{"compound": "six-coordinated surface site of ScF3(100)", "system": "reaction Sc(TMEDA)* + 3 F* → Sc vacancy + ScF3(TMEDA)(g) (TMEDA = tetramethylethylenediamine) at a top Sc atom (originally bonded to 6 F), periodic surface cell, 1.62 nm² in area", "method": "rev-vdW-DF2//r2SCAN+rVV10", "remark": "not checked against measurements; includes a rearrangement of the surface; the vacancy's form may be peculiar to r2SCAN+rVV10", "energy change on desorption of the etch product [eV]": 4.40}
{"compound": "unmodified nickel (111)", "system": "ordered monolayer of the phosphonic acid C8H19O3P (R-PO(OH)2 → RPO3H* + ½ H2, R = octyl), grafting density 3.21 molecules/nm², 1 per simulation cell", "method": "r2SCAN+rVV10 on rev-vdW-DF2 geometries", "remark": "this kind of calculation missed its lab check; such changes were mostly too negative", "work function shift ΔΦ on coating [eV]": -1.24}